First-principles data

amorphous InGaZnO4 of low density (5.53 g/cm³), O atom (bonded to 1 In and 2 Zn; 3.65 Å from the defect) at an O vacancy holding one H (charge +1; as H on metal; the missing O was bonded to 2 In, 1 Ga and 1 Zn; nearest metals Ga at 1.8 Å, In at 2.2 Å, In at 2.6 Å, Zn at 3.6 Å and Zn at 3.7 Å) by r2SCAN (remark: such values missed their lab check; a learned potential made the glass; includes a lasting rearrangement of the glass) => ¹⁷O NMR quadrupolar coupling parameter C_Q 6.52 MHz, EFG asymmetry parameter η 0.14